Calculated properties

Task: estimate the RPBE on rescaled PBEsol geometries result for a foreign Cd atom on the (111) crystal face of nickel (Fm-3m) (surface: vicinal (332) (unreconstructed), step: B (close-packed, triangular microfacet), terrace width: 11.3 Å, line density: 1 Cd/7.3 Å of step, site: substitutional Cd_Ni (top layer, mid-terrace)).
Answer: local magnetic moment on Cd 0.0 Bohr magnetons